orthorhombic ordered Hf0.5Ti0.5GeSi (#22), under biaxial strain of -1.6% in the (010) plane by PBE -> lattice constant a 4.966 Å, lattice constant b 8.692 Å, lattice constant c 8.769 Å, density 7.507 g/cm³, mean distance to the nearest neighbour 2.611 Å, shortest distance from Ti to its first shell of neighbours 2.627 Å
rhombohedral CdMnO2 (#166), external pressure of 10 GPa by LDA -> mean Fermi velocity 2.385 10⁵ m/s, largest spin moment on one atom 4.324 μB
orthorhombic YAlO3 (#74), [001] axis strained uniaxially by -0.75% by PBE -> calculated smallest direct gap 4.452 eV
InAlPSb (Pmm2), +1.2% uniaxial strain along [001] by PBEsol -> energy relative to the unstrained cell 0.657 meV/atom, uniaxial stress, positive in tension 0.661 GPa